When InAl4Sb5 (space group Imm2) (-1.5% biaxial strain in the (001) plane) is calculated with DFT-PBEsol, the volume is 30 Å³/atom.
We ran DFT (r2SCAN) on BaB2GeO6 (space group R-3, No. 148) (-0.75% [0001] uniaxial strain) and found that its volume is 12 Å³/atom.
We ran DFT-PBEsol on CsCuSe (space group P21/m, No. 11) and found that its volume is 35 Å³/atom.
We ran DFT (LDA) on Mg3CuS3Se (space group Cm, No. 8) and found that its volume is 22 Å³/atom.
We ran DFT (r2SCAN) on NbB2 (space group Pmmn, No. 59) (lattice fixed to that of WB2) and found that its density of states within about 0.2 eV of the Fermi level is 0.565 states/eV per atom, its Drude plasma energy (mean over directions) is 4.718 eV and its resistivity times mean free path, ρλ (mean over directions) is 9.402 10⁻¹⁶ Ω m².
We ran hybrid DFT (HSE06) on TiAgZnSn (space group P4mm, No. 99) and found that its volume is 18 Å³/atom.
We ran DFT (r2SCAN) on titanite-type CaGe2O5 (space group C2/c, No. 15) (+2% equibiaxial strain in (001), other strain components zero) and found that its static dielectric constant is 12. Measurements on unstrained CaGe2O5 (phase not stated) find a static permittivity of 10.9 (ceramic, at 10 GHz).
We ran PET-OMAD-S (machine-learned potential) on InGaBi2 (space group P3m1, No. 156) and found that its formation energy is 0.1 eV/atom.